First-principles data

At the r2SCAN+rVV10 with HSE06 band edges level, rhombohedral NaYS₂ (0001) grown on cubic PbSe (111) shows a valence-band edge of NaYS₂ above that of PbSe of -1.32 eV and a conduction-band edge of NaYS₂ above that of PbSe of 1.55 eV.